disodium peroxide (NaO) (#123) / r2SCAN+rVV10 (remark: doubtful: it includes the strain energy of another functional's geometry) / energy relative to the P-62m structure: 430.9 meV/atom
disodium disulfide (NaS) (#194) / PET-MAD-S 1.6 (machine-learned potential) / energy relative to the P-62m structure: 662.0 meV/atom